Q: What does B3LYP-D4/C-PCM with no outer waters give for [Sn(C2H7NO)(OH)(H2O)]⁺ in aqueous solution (distorted seesaw, singlet, ligand bound by 1 alcohol OH and 1 amine N, protonated at coordinated alcohol O; ligand, in any protonation state: ethanolamine)?
A: The O-H bond length of the most positive H is 0.972 Å, the zero-point energy is 360.2 kJ/mol and the coordination number of Sn is 4.

Task: estimate the B3LYP-D4/C-PCM with no outer waters result for [Cu(C7H6N2)(H2O)5]²⁺ dissolved in water (octahedral, doublet, ligand bound by 1 ring N, protonated at ring N; ligand, in any protonation state: benzimidazole).
Answer: O-H bond length of the most positive H 0.972 Å, zero-point energy 639.7 kJ/mol and coordination number of Cu 6

Task: estimate the B3LYP-D4/C-PCM with no outer waters result for [Fe(C6H5O2)(H2O)4]⁺ in aqueous solution (octahedral, quintet, ligand bound by 1 phenolic O and 1 phenolic OH, protonated at coordinated phenolic O; ligand, in any protonation state: catecholate).
Answer: O-H bond length of the most positive H 0.970 Å, zero-point energy 509.9 kJ/mol and coordination number of Fe 6

Q: What does B3LYP-D4/C-PCM with no outer waters give for the [As(C2O4)(OH)2]⁻ anion in water (seesaw, singlet, ligand bound by 2 carboxyl O; ligand, in any protonation state: oxalate)?
A: The O-H bond length of the most positive H is 0.972 Å, the zero-point energy is 137.1 kJ/mol and the coordination number of As is 4.

Q: What does B3LYP-D4/C-PCM with no outer waters give for [Zr(C3H4O3)(H2O)6]²⁺ dissolved in water (square antiprismatic, singlet, ligand bound by 1 alcohol O and 1 carboxyl O; ligand, in any protonation state: L-lactate)?
A: The O-H bond length of the most positive H is 0.972 Å, the zero-point energy is 583.7 kJ/mol and the coordination number of Zr is 8.

Q: What does B3LYP-D4/C-PCM with no outer waters give for [Pb(C2H3N3)2(H2O)3]²⁺ dissolved in water (roughly square pyramidal, singlet, ligand bound by 2 ring N, protonated at ring N ×2; ligand, in any protonation state: 1,2,4-triazole)?
A: The O-H bond length of the most positive H is 0.971 Å, the zero-point energy is 511.3 kJ/mol and the coordination number of Pb is 5.

Q: What does B3LYP-D4/C-PCM with no outer waters give for [Ba(C5H7O2)(H2O)7]⁺ in aqueous solution (distorted capped square antiprismatic, singlet, ligand bound by 2 carbonyl O; ligand, in any protonation state: acetylacetonate)?
A: The O-H bond length of the most positive H is 0.970 Å, the zero-point energy is 718.2 kJ/mol and the coordination number of Ba is 9.

Task: estimate the B3LYP-D4/C-PCM with no outer waters result for [Bi(C2H8N2)2(H2O)4]³⁺ dissolved in water (distorted dodecahedral, singlet, ligand bound by 4 amine N; ligand, in any protonation state: ethylenediamine).
Answer: O-H bond length of the most positive H 0.971 Å, zero-point energy 855.4 kJ/mol and coordination number of Bi 8

Q: What does B3LYP-D4/C-PCM with no outer waters give for [Hf(C4H3O5)(OH)3]²⁻(aq) (distorted octahedral, singlet, ligand bound by 1 alcohol O and 2 carboxyl O; ligand, in any protonation state: L-malate)?
A: The O-H bond length of the most positive H is 0.967 Å, the zero-point energy is 291.7 kJ/mol and the coordination number of Hf is 6.

Q: What does B3LYP-D4/C-PCM with no outer waters give for [WO2F2(OH)2]3− in water (doublet state, octahedral geometry)?
A: The O-H bond length of the most positive H is 0.968 Å, the zero-point energy is 87.4 kJ/mol and the coordination number of W is 6.

Task: estimate the B3LYP-D4/C-PCM with no outer waters result for [Sc(C6H5O2)(H2O)6]²⁺ dissolved in water (pentagonal bipyramidal, singlet, ligand bound by 1 phenolic O, protonated at phenolic O; ligand, in any protonation state: catecholate).
Answer: O-H bond length of the most positive H 0.971 Å, zero-point energy 651.8 kJ/mol and coordination number of Sc 7

Task: estimate the B3LYP-D4/C-PCM with no outer waters result for [Ce(C2H4NO2)(H2O)6]²⁺ dissolved in water (dodecahedral, doublet, ligand bound by 1 O on N and 1 carbonyl O, protonated at amide N; ligand, in any protonation state: acetohydroxamate).
Answer: O-H bond length of the most positive H 0.971 Å, zero-point energy 546.4 kJ/mol and coordination number of Ce 8

Q: What does B3LYP-D4/C-PCM with no outer waters give for the neutral complex [Sr(NO3)(OH)(H2O)6] in water (distorted dodecahedral, singlet, ligand bound by 1 O; ligand, in any protonation state: nitrate)?
A: The O-H bond length of the most positive H is 0.970 Å, the zero-point energy is 452.7 kJ/mol and the coordination number of Sr is 8.

Task: estimate the B3LYP-D4/C-PCM with no outer waters result for the neutral complex [Fe(C6H6O7)(H2O)3] in water (octahedral, quintet, ligand bound by 1 alcohol OH and 2 carboxyl O, protonated at carboxyl O and coordinated alcohol O; ligand, in any protonation state: citrate).
Answer: O-H bond length of the most positive H 0.971 Å, zero-point energy 531.1 kJ/mol and coordination number of Fe 6

Task: estimate the B3LYP-D4/C-PCM with no outer waters result for the neutral complex [GeF(OH)(H2O)2] in water (singlet, see-saw structure).
Answer: O-H bond length of the most positive H 0.972 Å, zero-point energy 161.6 kJ/mol and coordination number of Ge 4